* CdCu4Sc in F-43m: LDA ΔEf -0.27 eV atom⁻¹
* SrMoPO2 in P4/mmm: HSE06 (remark: doubtful: it includes the strain energy of another functional's geometry) ΔEf -1.46 eV atom⁻¹
* TiWCo9Cu in R3m: r2SCAN (remark: doubtful) ΔEf 0.06 eV atom⁻¹
* CrMnB4 in P6/mmm: RPA@PBEsol (remark: doubtful: it includes the strain energy of another functional's geometry) ΔEf -0.28 eV atom⁻¹